Calculated properties

- VRuGa (space group I4mm, #107), (100) surface, 10.5 Å slab: r2SCAN+SOC WF 4.2 eV